Computed values

Compound  Symmetry  Case  Theory  Remark  WF [eV]
BaMg2AuSi  I4mm, tetragonal  (100) face, 6.8 Å thick film  GGA-PBEsol  -  3.51
YFe2GeP  I4mm  (100) surface, 3.9 Å film  HSE  doubtful  3.83
V4SiSe8  F-43m, cubic  (001) face, 5.0 Å thick film  GGA-PBEsol  -  4.72
VIrAl2  Fm-3m  (110) surface, 4.3 Å film  HLE17  doubtful  5.09
LaAg2Zn  -  (11-20) film, about 11 Å thick (on the ordered crystal's own axes), with Li for the outermost Ag  r²SCAN  -  3.10
Cs2UI6  P-3m1, trigonal  (10-10) face, 14.3 Å thick film  GGA-PBEsol  doubtful  3.80
ZrAuGa  P6_3mc, hexagonal  (11-20) face, 4.4 Å thick film  HSE03  -  4.46
Ni4Cu5  I4/mmm, tetragonal  (101) face, 9.5 Å thick film  r2SCAN+rVV10  -  4.61
Rh2AgSn2  P4/mbm, tetragonal  (101) face, 11.4 Å thick film  BEEF-vdW  -  4.56
Sc5Co2  C2/c, monoclinic  (001) face, 15.8 Å thick film  HSE  -  3.27
Li4CuNBr2  Immm  (100) surface, 9.1 Å film  TM  -  3.33
VSnSe4  -  nanosheet  HSE  doubtful: this k-mesh is coarse for a metal  6.12
LaY2Sc2  -  slab model of the (101) surface, ~12 Å thick, indexed on the ordered crystal's axes  BEEF-vdW  -  3.18
SrRh2Ga2  P4/nmm  (100) surface, 4.3 Å film  HLE17  -  3.43
CuInSn  F-43m, cubic  (110) face, 8.9 Å thick film  r²SCAN  doubtful  4.35
CrFe5Al4  P4/mmm, tetragonal  (110) face, 8.0 Å thick film  r²SCAN  doubtful  4.33